Calculated properties

Task: estimate the DFT (r2SCAN) result for In₂Pd₃MgLi₂ (space group Pm).
Answer: net magnetic moment μ 0.00 μB per atom

Task: estimate the DFT-PBE result for AgMgGe (space group P4/nmm).
Answer: net magnetic moment μ 0.00 μB per atom